dmap adsorbed on Ni/Si-terminated NiSi(111) precovered with 7.8 O per nm², 1.16 nm² cell, dmap: 1-dimethylamino-2-propoxide by rev-vdW-DF2 (remark: this method missed its lab check on clean surfaces; the surface itself rearranges; the layer rearranges into a lower form than its reference; the layer has a lower arrangement that the search missed; the search may have missed a lower arrangement of the layer) -> formation energy (against CH4(g), H2O(g), NH3(g) and H2(g)) 2.55 eV, change in adsorption energy from the clean surface (positive if weaker) 0.16 eV
MoI adsorbed on Mo(110) precovered with 14.3 Si per nm², 1.12 nm² cell by rev-vdW-DF2 (remark: this method missed its lab check on clean surfaces; the surface itself rearranges; an adsorbed state may be short-lived) -> formation energy (against Mo(s), HI(g) and H2(g)) -1.43 eV, change in adsorption energy from the clean surface (positive if weaker) 0.00 eV
Sc(CH3C(O)CHC(CH2)O)(acac)2 adsorbed on Sc/Si-terminated ScSi(010) (axes c < a < b), acac: acetylacetonate by r2SCAN+rVV10//rev-vdW-DF2 (remark: the same calculation in rev-vdW-DF2 missed its lab check; the program warned about an electronic state) -> formation energy (against Sc(s), CH4(g), H2O(g) and H2(g)) 6.24 eV
Ru(cyclo[CH2CHCHCHCHCH])(cymene) adsorbed on Ru(10-11), cymene: p-cymene by optB88-vdW//rev-vdW-DF2 (remark: the same calculation in rev-vdW-DF2 missed its lab check) -> formation energy (against Ru(s), CH4(g) and H2(g)) 11.33 eV
F_O in amorphous In-Ga-Zn-O (In:Ga:Zn = 1:1:4), at an O site originally bonded to Zn at 1.91 Å, Zn at 1.95 Å, Zn at 1.96 Å, In at 2.18 Å, Fermi level at the conduction band minimum, against ½F2 and ½O2 by HSE06 (relaxed in HSE06) (remark: a learned potential made the glass; not checked against measurements; one site in one model; includes a lasting rearrangement of the glass) -> formation energy (charge -1) 1.09 eV
O-site N dopant in low-density a-InGaZnO₄ (5.24 g/cc), at an O site originally bonded to Ga at 1.81 Å, Ga at 1.86 Å, Zn at 2.00 Å, Fermi level at the conduction band minimum, against ½N2 and ½O2 by HSE06 hybrid DFT (remark: a learned potential made the glass; not checked against measurements, and a related check on crystals missed; a single hole may be bound too weakly; one site in one model) -> formation energy (charge 0) 4.57 eV
hydrogen interstitial near the interface between monoclinic HfO₂(001) and amorphous SiO₂, 3.4 Å into the amorphous SiO2 from interface 2, bonded to 1 O at charge +1, bonded to 1 Si at charge -1, Fermi level at the VBM of monoclinic HfO2, against H2 molecules by r2SCAN meta-GGA (remark: one site in one model; not checked against measurements) -> formation energy (charge 0) 2.38 eV, formation energy (charge -1) 4.22 eV
cyclo-C(CF₃)CHC(CF₃)OSiO_ads at the Cu(111) surface by r2SCAN+rVV10//rev-vdW-DF2 (remark: the same calculation in rev-vdW-DF2 missed its lab check) -> formation energy (against HF(g), CH4(g), H2O(g), SiH4(g) and H2(g)) 8.85 eV
water interstitial (H2O or 2 OH) in amorphous In-Ga-Zn oxide of atomic ratio In:Ga:Zn = 10:1:1, mean over sites beside voids, Fermi level at the conduction band minimum, against water vapour by HISS (remark: a learned potential made the glass; not checked against measurements, and a related check on crystals missed; without dispersion) -> formation energy (charge 0, as two hydroxyls) -1.39 eV, formation energy (charge 0, as a whole molecule) -0.60 eV
SiC on the (111) surface of rhodium by optB88-vdW//rev-vdW-DF2 (remark: the same calculation in rev-vdW-DF2 missed its lab check) -> formation energy (against CH4(g), SiH4(g) and H2(g)) 0.55 eV
O vacancy in the vicinity of the a-InGaZnO₄/a-HfO₂ interface, 3.7 Å into the amorphous HfO2 from interface 1, at a site bonded to 4 Hf, Fermi level at the VBM of amorphous InGaZnO4, against O2 molecules by r2SCAN meta-GGA (remark: one site in one model; a lower structure may be missing; not checked against measurements) -> formation energy (charge +2) -1.33 eV
SiH2N(CH3)2 adsorbed on Co/Si-terminated CoSi(100) by rev-vdW-DF2 (remark: this method missed its lab check) -> formation energy (against CH4(g), NH3(g), SiH4(g) and H2(g)) -0.47 eV
ZrCp2 adsorbed on Si-terminated ZrSi2(021) (axes c < a < b) by r2SCAN+rVV10//rev-vdW-DF2 (remark: the same calculation in rev-vdW-DF2 missed its lab check) -> formation energy (against Zr(s), CH4(g) and H2(g)) 9.11 eV
Ir(MeCp) adsorbed on Ir(111) by optB88-vdW//rev-vdW-DF2 (remark: the same calculation in rev-vdW-DF2 missed its lab check) -> formation energy (against Ir(s), CH4(g) and H2(g)) 5.20 eV
F_O in amorphous In-Ga-Zn-O (In:Ga:Zn = 4:1:1), at an O site originally bonded to Zn at 2.02 Å, In at 2.16 Å, In at 2.16 Å, In at 2.39 Å, Fermi level at the conduction band minimum, against ½F2 and ½O2 by r2SCAN meta-GGA (remark: a learned potential made the glass; not checked against measurements; one site in one model) -> formation energy (charge +1) -1.48 eV
SiI₃* on Si-terminated TiSi₂(021) (C49 phase, cell with a < c < b) by RPBE//rev-vdW-DF2 (remark: the same calculation in rev-vdW-DF2 missed its lab check; the surface itself rearranges; an adsorbate has partly split; some starts fell apart, so it may be short-lived) -> formation energy (against HI(g), SiH4(g) and H2(g)) -1.74 eV